Formula & Space group & measured & Theory & Bulk elastic modulus [GPa] \\
\hline
ScTi8O6 & P-3m1 & - & DFT (r2SCAN) & 193 \\
CaAu2AsTe & P3m1 & - & DFT (r2SCAN) & 60 \\
Cl2 Cs2 O3 Pt1 Te1 & P1̄, no. 2 & - & r²SCAN+rVV10 & 22 \\
Mn2FeGa2Al & Cmmm & - & DFT (r2SCAN) & 112 \\
Ca5Y4Ge10 & Cmmm & - & DFT (r2SCAN) & 63 \\
Au17 In15 Th16 & I4̄3m, no. 217 & - & DFT (r2SCAN) & 97 \\
Hf3Si2N6 & R-3m & - & DFT (r2SCAN) & 116 \\
Ir1 P1 Rh1 & P4/nmm, no. 129 & - & DFT (r2SCAN) & 272 \\
Fe2Sb & P-3m1 & - & DFT (r2SCAN) & 101 \\
Co15 Ir1 Pt56 & P3̄1m, no. 162 & - & DFT (r2SCAN) & 250 \\
Ba1 Ca1 H8 Rb4 & Pmna, no. 53 & - & DFT (r2SCAN) & 16 \\
Cs2 Li1 O4 P1 & Pnma, no. 62 & - & DFT (r2SCAN) & 33 \\
Mg4 Pd5 Sb4 & P4̄3m, no. 215 & - & r²SCAN+rVV10 & 100 \\
La1 Pd2 & Fd3̄m, no. 227 & - & DFT (r2SCAN) & 114 \\
Al4 Ge1 Pd3 & R3m, no. 160 & - & DFT (r2SCAN) & 132 \\
Cl6 Ru1 Sc4 & Pbam, no. 55 & - & r²SCAN+rVV10 & 23 \\
B2 La1 Os2 & Fddd, no. 70 & - & r²SCAN+rVV10 & 202 \\
Ge8 Ir1 Pt7 Ti8 & Pm, no. 6 & - & DFT (r2SCAN) & 189 \\
Ba3 Ca1 Hf1 Li3 Lu1 O9 & C222₁, no. 20 & - & DFT (r2SCAN) & 98 \\
O1 S4 Zn5 & P1, no. 1 & - & DFT (r2SCAN) & 83 \\
LaWCoNiSi2 & P3m1 & - & DFT (PBEsol) & 155 \\
rock-salt CaS & - & bulk modulus 56.7 GPa (298 K, isothermal) & DFT (r2SCAN) & 61 \\
Ba5 P1 Sb2 & C2/c, no. 15 & - & r²SCAN+rVV10 & 27 \\
Si1 Ta1 Te4 V3 & Ama2, no. 40 & - & DFT (PBEsol) & 20 \\
B39 Ge1 P40 & P4̄, no. 81 & - & r²SCAN+rVV10 & 169 \\
Ba2 Ca1 I2 O2 & I4/mmm, no. 139 & - & DFT (r2SCAN) & 27 \\
CaO2 & I4/mcm & - & r²SCAN+rVV10 & 126 \\
Mo2 S4 Se2 Si1 & Cmm2, no. 35 & - & r²SCAN+rVV10 & 33 \\
B6 Cr5 & Cmmm, no. 65 & - & DFT (r2SCAN) & 253 \\
PaB2C & Pmma & - & DFT (r2SCAN) & 222 \\
B12 Li1 Mn31 Si8 & Pm, no. 6 & - & DFT (r2SCAN) & 145 \\
Ag2 Ba1 & P6/mmm, no. 191 & - & DFT (LDA) & 45 \\